Calculated properties

Crystal, System, Theory, Remark, Result
Si27C18O45H54 model of porous organosilicate glass (SiCOH) with two methyls for every three silicon atoms, "reaction Si-O + H2O → Si-OH + H-O of one molecule with one Si-O bond, scission of a representative 1.63 Å bond, with 3 O and 1 C around the attacked silicon and 2 Si subtending 133° at the leaving oxygen", r²SCAN+rVV10, the glass is a bond-switching model, change in zero-point energy on forming the prereaction complex from the gas-phase molecule and the empty glass 0.09 eV; ZPE correction to the TS energy (relative to the gas-phase molecule and the empty glass) 0.00 eV; ZPVE contribution to the reaction energy ΔE_r (w.r.t. the gas-phase reactant and guest-free glass) 0.11 eV
a-SiOCN containing 11 at.% H (Si40O40N18C10H14 cell), "reaction Si-O + NH3 → Si-NH2 + H-O of one molecule with one Si-O bond, scission of a representative 1.64 Å bond, with 4 O around the attacked silicon and 2 Si subtending 114° at the leaving oxygen", r²SCAN+rVV10, the glass is a bond-switching model, change in zero-point energy on forming the prereaction complex from the gas-phase molecule and the empty glass 0.17 eV; ZPVE contribution to the reaction energy ΔE_r (w.r.t. the gas-phase reactant and guest-free glass) 0.09 eV
bridged organosilica glass (SiCOH) with 25% CH2 and 75% O bridges (simulated as Si32C16O48H32), "reaction Si-O + H2 → Si-H + H-O of one molecule with one Si-O bond, for one 1.63 Å Si–O bond selected for low transition-state energy, attacked Si coordinated by 3 O and 1 C, leaving O by 2 Si, Si–O–Si angle 127°", r²SCAN+rVV10, the glass is a bond-switching model, change in zero-point energy on forming the prereaction complex from the gas-phase molecule and the empty glass 0.07 eV; ZPVE contribution to the reaction energy ΔE_r (w.r.t. the gas-phase reactant and guest-free glass) 0.24 eV
non-crystalline Si2N2O, "reaction Si-N + H2 → Si-H + H-N of one molecule with one Si-N bond, a single 1.75 Å bond taken as typical, Si under attack has 1 Si–O and 3 Si–N bonds, leaving N bridges 3 Si with angles of 119° and 132° to the attacked bond", r²SCAN+rVV10, a learned potential made the glass, change in zero-point energy on forming the prereaction complex from the gas-phase molecule and the empty glass 0.15 eV; ZPVE contribution to the reaction energy ΔE_r (w.r.t. the gas-phase reactant and guest-free glass) 0.30 eV
amorphous SiO2 with one OH group per six Si atoms (Si36O75H6 model), "reaction Si-O + H2 → Si-H + H-O of one molecule with one Si-O bond, scission of a representative 1.61 Å bond, with 4 O around the attacked silicon and 2 Si subtending 134° at the leaving oxygen", r²SCAN+rVV10, the glass is a bond-switching model, change in zero-point energy on forming the prereaction complex from the gas-phase molecule and the empty glass 0.05 eV; ZPE correction to the TS energy (relative to the gas-phase molecule and the empty glass) 0.15 eV; ZPVE contribution to the reaction energy ΔE_r (w.r.t. the gas-phase reactant and guest-free glass) 0.25 eV
Si28B6P4O75 model of BPSG with three B and two P for every 14 Si, "reaction P-O + H2 → P-H + H-O of one molecule with one P-O bond, one reaction site chosen for a low transition state: 1.58 Å bond, attacked P 4-fold coordinated by O, leaving O linked to 1 P and 1 Si at 122° from the bond", r²SCAN+rVV10, the glass is a bond-switching model, change in zero-point energy on forming the prereaction complex from the gas-phase molecule and the empty glass 0.08 eV